DFT results

compound & symmetry & functional & calculated smallest direct gap [eV] \\
\hline
AsCsNa$_2$O$_4$ & I$\bar{4}$2m & r²SCANh & 4.943 \\
Ca3Sc4O9 & R3 & DFT (r2SCAN) & 4.545 \\